Simulation summary

Task: estimate the Boltzmann equation in r2SCAN+rVV10 result for InGa2N3 (Imm2) (temperature: 300).
Answer: isotropically averaged lattice contribution to the thermal conductivity at room temperature (vdW-corrected r2SCAN) 84.5 W/(m·K), lattice thermal conductivity along the least conductive direction at room temperature (BTE, r2SCAN) 72.99 W/(m·K), lattice thermal conductivity anisotropy ratio κ_max/κ_min at room temperature (BTE, r2SCAN) 1.42, r2SCAN Boltzmann-equation mean phonon linewidth relative to frequency at room temperature 0.23 % and fraction of the phonon thermal conductivity carried by interband tunneling at room temperature (r2SCAN BTE) 0.10 %

Task: estimate the r²SCAN result for Pr2GaAl2Ge (Pmm2) (remark: 4f moments left out).
Answer: magnetic moment per atom 0.00 μ_B/atom

Task: estimate the r²SCAN result for the CuAl2Si2As5 (01-2) surface (P1).
Answer: specific surface energy 0.82 J m-2

Q: What does r²SCAN give for the Sr3Ir2O8 (10-1) surface (P2_1/m)?
A: The specific surface energy is 0.68 J m-2.

Task: estimate the DD-r2SCANH with spin-orbit coupling result for ZnSc2O4 (Fd-3m).
Answer: energy by which the lowest direct gap exceeds the band gap with the DD-r2SCANH functional 0.00 eV

Q: What does r²SCAN give for ZrSn2O6 (P4_2/mnm) (temperature: 300)?
A: The phonon thermal conductivity along the c axis at room temperature from r2SCAN Boltzmann transport calculations is 29.58 W/(m·K).

Task: estimate the Boltzmann equation in r2SCAN result for HfTaCoNiSi2 (R3m) (temperature: 300).
Answer: average lattice thermal conductivity at room temperature (r2SCAN) 23.4 W/(m·K), lattice thermal conductivity along the least conductive direction at room temperature (BTE, r2SCAN) 22.79 W/(m·K), lattice thermal conductivity anisotropy ratio κ_max/κ_min at room temperature (BTE, r2SCAN) 1.04, r2SCAN Boltzmann-equation mean phonon linewidth relative to frequency at room temperature 0.44 % and fraction of the phonon thermal conductivity carried by interband tunneling at room temperature (r2SCAN BTE) 0.27 %

Task: estimate the r2SCAN+rVV10 result for mercury(I) perrhenate (P-1).
Answer: magnetic moment per atom 0.00 μ_B/atom

Q: What does anisotropic Eliashberg theory in r2SCAN give for CsSi2 (P-3m1) (spin-orbit: if heavy)?
A: The superconducting transition temperature from anisotropic Eliashberg theory in r2SCAN, including any correction for spin-orbit coupling is 1.4 K.

Q: What does r²SCAN give for the ordered Mg0.5Zn0.5Br2 (012) surface (P2_1/c)?
A: The specific surface energy is 0.11 J m-2.

Q: What does r²SCAN give for TiTa3N4 (Pm-3m)?
A: The cell volume per atom is 10.4 Å³ per atom.

Task: estimate the r²SCAN result for the Ca2ScPt7P3 (114) surface (I-4m2).
Answer: specific surface energy 1.33 J m-2

Q: What does GGA-PBEsol give for BaSr2Nb4O8Te (P2_1/m)?
A: The E_form is -2.60 eV/atom.

Task: estimate the r²SCAN result for Ti3MoC4 (R-3m).
Answer: magnetic moment per atom 0.00 μ_B/atom

Q: What does r²SCAN give for ReTcO6 (Fm-3m)?
A: The theoretical density is 6.03 g/cm^3, the signed distance to the hull of all other phases (positive above) is 3 meV/atom, the atomization energy per atom is 5.44 eV/atom and the DOS at the Fermi level is 0.24 per eV per atom.

Task: estimate the HSE result for CsSm5Te8 (C2/m).
Answer: average effective mass of the heavier carrier (HSE06) 0.64 m_0

Q: What does r²SCAN give for PdPtP4 (P2_1/c)?
A: The shear modulus of elasticity is 116 GPa and the E is 283 GPa.

Q: What does phonons alone in r2SCAN, at 300 K give for hexagonal molybdenum phosphide (spin-orbit: if heavy)?
A: The r2SCAN electron-phonon resistivity at room temperature, SOC-corrected where applicable is 11.12 μΩ·cm and the electron MFP at room temperature is 10.7 nm.

Task: estimate the r²SCAN result for the cinnabar mercuric telluride (11-22) surface (P3_121).
Answer: specific surface energy 0.22 J m-2

Q: What does GGA-PBEsol give for copper ditelluride (Imm2)?
A: The theoretical density is 6.11 g/cm^3, the signed distance to the hull of all other phases (positive above) is 158 meV/atom and the DOS at the Fermi level is 0.53 per eV per atom.

Q: What does r2SCAN+rVV10 give for Zn4In2Te5 (I4_1/amd)?
A: The magnetic moment per atom is 0.00 μ_B/atom.

Q: What does HSE give for AgTaTeO6 (Imma)?
A: The calculated smallest direct gap is 3.88 eV.

Task: estimate the r2SCAN, at 300 K with vibrations result for Ni2HgAl3 (R-3m).
Answer: equilibrium volume at room temperature (r2SCAN + phonons) 15.43 Å³ per atom

Task: estimate the r²SCAN result for MgTaVIr3Sb3 (Cm).
Answer: magnetic moment per atom 0.00 μ_B/atom

Task: estimate the r²SCAN result for Sc3HfN4 (Cmmm).
Answer: magnetic moment per atom 0.00 μ_B/atom

Q: What does r2SCAN, an upper bound give for BaPb14Ti16SnO48 (Pmm2)?
A: The polar well depth is 34.5 meV/atom and the ferroelectric switching barrier is 34.5 meV/atom.

Q: What does r²SCAN give for the CrTiNbO6 (01-11) surface (P3)?
A: The specific surface energy is 1.20 J m-2.

Q: What does G₀W₀@r2SCAN give for SnBi3Sb6 (R3m) (start: r²SCAN)?
A: The excited-electron lifetime at 2 eV from one-shot GW is 18.0 fs, the hot-electron inelastic mean free path at 2 eV calculated with G0W0 is 15.3 nm, the G0W0 hole lifetime at 2 eV is 9.1 fs, the hole λ_inel (2 eV, G₀W₀) is 6.6 nm and the hot-electron inelastic mean free path at 5 eV calculated with G0W0 is 1.8 nm.

Task: estimate the r²SCAN result for Gd3O3N (I4_132).
Answer: bulk elastic modulus 107 GPa

Q: What does HSE give for YTa7O19 (Pm)?
A: The calculated smallest direct gap is 4.51 eV, the theoretical density is 7.67 g/cm^3 and the signed distance to the hull of all other phases (positive above) is 10 meV/atom.

Q: What does r2SCAN+rVV10 give for Pb4MgSeS4 (C2/m)?
A: The bulk elastic modulus is 54 GPa.

Task: estimate the AMSET without the carriers' screening of phonons (r2SCAN's bands fitted to HSE06's, with spin-orbit coupling) result for ordered Cd0.8Zn0.2Te (R3m).
Answer: electron mobility at 600 K (AMSET) 217 cm²/Vs, S (AMSET, n_e = 10¹⁹ cm⁻³, T = 600 K) -134 μV K⁻¹, AMSET electron mobility along the second-best axis at 600 K 238 cm²/Vs, 1/τ_POP (electrons, pure crystal, 600 K) 58.1 per ps, Fröhlich scattering fraction for electrons in the impurity-free crystal at 600 K 95 % and electrical conductivity σ calculated with AMSET for 10¹⁹ cm⁻³ electron doping at 600 K 230 S/cm